* Ba6Mg5In (Immm): r2SCAN meta-GGA reflectivity at 450 nm 50 %, reflectivity at 550 nm 57 %, reflectivity at 633 nm 54 %, reflectivity at 650 nm 52 %
* La2Pt4SnSb3 (P-4m2): r2SCAN meta-GGA DOS at EF with SOC 0.43 per eV per atom